Calculated properties

| Crystal | Space group | System | Functional | IP [eV] |
|---|---|---|---|---|
| SnZnO2(010) surface | Pm, No. 6 | 15.3 Å thin film | vdW-DF2 | 4.7 |